| crystal | symmetry | case | theory | remark | result |
|---|---|---|---|---|---|
| CoNiRu4 | P4/mmm | - | BLYP | - | DOS near E_F (about ±0.2 eV) 1.182 states/eV per atom |
| PdPtF₆ | R3̄ | -1% uniaxial strain along [0001] | OFR2 | - | DOS near E_F (about ±0.2 eV) 1.083 states/eV per atom |
| Cu4SnTe4 | I-42m | - | DFT-PBEsol | - | DOS near E_F (about ±0.2 eV) 0.411 states/eV per atom; isotropic shear modulus μ (Hill approximation) 16.10 GPa; modulus of elasticity (Hill average) 44.06 GPa; second-order elastic constant C11 64.03 GPa; second-order elastic constant C12 46.52 GPa; second-order elastic constant C13 50.34 GPa |
| AuBrCl | P2₁/m | - | rVV10+SOC | - | DOS near E_F (about ±0.2 eV) 0.760 states/eV per atom |
| InB3P4 | Cm | - | DFT (LDA) | - | DOS near E_F (about ±0.2 eV) 0.065 states/eV per atom |
| SrCaCuGa | Amm2 | - | SCAN | - | DOS near E_F (about ±0.2 eV) 0.787 states/eV per atom; average v_F 4.273 10⁵ m/s |
| Rb₂SrIn | P4/mmm | - | DFT-PBEsol | doubtful | DOS near E_F (about ±0.2 eV) 1.274 states/eV per atom; average v_F 2.481 10⁵ m/s |
| Ag₃CuIn₂ | Pm | +1.5% shear strain between [001] and [010] | DFT (r2SCAN) | - | DOS near E_F (about ±0.2 eV) 0.256 states/eV per atom; strain energy 0.495 meV/atom; τ 0.534 GPa |
| Mn3BiI3 | Pm | on the lattice of Zn3BiI3 | DFT-PBEsol | - | DOS near E_F (about ±0.2 eV) 0.851 states/eV per atom; spin polarization near E_F -84.34 %; largest local spin magnetic moment μ_spin 4.255 μB |
| Y3RuAl3Sn2 | P-62m | on the lattice of Sc3RuAl3Sn2 | DFT (LDA) | - | DOS near E_F (about ±0.2 eV) 0.400 states/eV per atom |
| LaRhP | P6̄m2 | - | rev-vdW-DF2 | - | DOS near E_F (about ±0.2 eV) 0.680 states/eV per atom; average v_F 4.026 10⁵ m/s |
| Ni₂CuAl₃ | Cmmm | - | DFT (LDA) | - | DOS near E_F (about ±0.2 eV) 0.269 states/eV per atom |
| NiCuTe | F4̄3m | -3% biaxial strain in the (001) plane | optB86b-vdW | - | DOS near E_F (about ±0.2 eV) 0.516 states/eV per atom; average v_F 5.655 10⁵ m/s; strain energy 7.708 meV/atom; average in-plane stress (tensile positive) -2.097 GPa |
| Zr2AgCu | P4mm | - | rVV10 | - | DOS near E_F (about ±0.2 eV) 0.592 states/eV per atom; average v_F 4.654 10⁵ m/s |
| Hf₂Mo₂C₃N | Pmmm | - | DFT-PBEsol | - | DOS near E_F (about ±0.2 eV) 0.463 states/eV per atom; isotropic shear modulus μ (Hill approximation) 180.6 GPa; modulus of elasticity (Hill average) 446.4 GPa; Poisson's ratio (Hill) 0.236; polycrystalline longitudinal elastic wave velocity v_l 6.824 km/s; S-wave velocity of the polycrystalline material 4.013 km/s |
| WTlOBr₄ | C2/m | -0.8% biaxial strain in the (100) plane | DFT (r2SCAN) | - | DOS near E_F (about ±0.2 eV) 0.859 states/eV per atom |
| AuPd2Sn | P3m1 | on the lattice of AuAg2Sn | DFT-PBEsol | - | DOS near E_F (about ±0.2 eV) 0.669 states/eV per atom; average v_F 4.303 10⁵ m/s; direction-averaged Drude plasma frequency 5.199 eV; ω_p (basal plane) 5.414 eV; intraband plasma energy for polarisation parallel to the c axis 4.740 eV; direction-averaged ρλ 11.51 10⁻¹⁶ Ω m² |
| Nd₂Ni₂Ga | Immm | - | DFT-PBEsol | - | DOS near E_F (about ±0.2 eV) 2.715 states/eV per atom; spin polarization near E_F 72.61 %; largest local spin magnetic moment μ_spin 3.074 μB |
| VRh4 | I4/m | - | DFT (r2SCAN) | - | DOS near E_F (about ±0.2 eV) 1.067 states/eV per atom |
| PdCu₄Sb | F4̄3m | +3.38% shear strain between [001] and [110] | DFT (r2SCAN) | - | DOS near E_F (about ±0.2 eV) 0.386 states/eV per atom; strain energy 2.175 meV/atom; τ 1.530 GPa |
| RuRh₃ | P6₃/mmc | - | HISS+SOC | - | DOS near E_F (about ±0.2 eV) 1.052 states/eV per atom |
| Hf₃C₂ | R3̄m | - | LDA (VWN) | - | DOS near E_F (about ±0.2 eV) 0.470 states/eV per atom |
| Hf6Ga2C | P4/mmm | - | DFT-PBEsol | - | DOS near E_F (about ±0.2 eV) 0.751 states/eV per atom; isotropic shear modulus μ (Hill approximation) 71.70 GPa; modulus of elasticity (Hill average) 182.5 GPa; second-order elastic constant C11 247.3 GPa; second-order elastic constant C12 76.77 GPa; second-order elastic constant C13 92.25 GPa |
| Hf₅Te | C2/m | - | GAM | - | DOS near E_F (about ±0.2 eV) 0.926 states/eV per atom |